DFT results

HSE06 gives the (001) surface of orthorhombic BaSn2O3 [No. 74] (t_film = 15.4 Å) an IP of 4.65 eV.
r2SCAN predicts that tetragonal Ba4Ru4As3P [No. 107] has a bulk modulus B of 34 GPa.
OFR2 gives orthorhombic tantalum monoboride [No. 63] an average DOS within approximately ±0.4 eV of the Fermi level of 0.209 states/eV per atom.
r2SCAN gives the (010) surface of Ag2HgGeS3Se [Cm] (15.9 Å film) an IP of 6.24 eV.
MEAM (force field) gives rhombohedral V4Pt [No. 166] an atomic volume of 14.1 A^3/atom.
HSE06 gives the point defect Bi_Sn in monoclinic SnGaF5 [No. 15] (substituted fraction x = 1/4) (remark: doubtful: it includes the strain energy of another functional's geometry) a ΔE_sub of 1.45 eV.
LDA predicts that rhombohedral strontium diiodide [No. 166] has a calculated band gap Eg of 3.22 eV.
r2SCAN predicts that the (11-20) surface of trigonal InAl3N2P2 [No. 156] (t_film = 3.5 Å) has a conduction band minimum below the vacuum level of 3.69 eV.